Compound, Case, Functional, Remark, ⁶⁷Zn NMR quadrupolar coupling parameter C_Q [MHz]
"InGaZnO₄ (amorphous, low density, 5.53 g/cm³)", "Zn atom (bonded to 4 O; 3.22 Å from the defect) at an O vacancy holding one H (charge +1; as H on metal; the missing O was bonded to 2 In and 1 Ga; nearest metals Ga at 2.0 Å, In at 2.1 Å, In at 2.7 Å, Ga at 3.0 Å and Zn at 3.3 Å)", HSE06 on r2SCAN geometries, "such values missed their lab check; a learned potential made the glass; the sign means little, as η is near 1", -18.5